Simulation summary

Within DFT (r2SCAN), Co18Ni8Sn [Im-3m, no. 229] is found to have a ΔH_f of 0.06 eV per atom.
Within r2SCAN+U+rVV10, Bi2FePdO6 [Pm, no. 6] is found to have a ΔH_f of -1.26 eV per atom.
Within r2SCAN+rVV10, Ag4CoS3 [Pca2_1, no. 29] is found to have a ΔH_f of -0.21 eV per atom.
Within DFT (r2SCAN), Ba2NiAlN3 [P21/c] is found to have a ΔH_f of -0.88 eV per atom.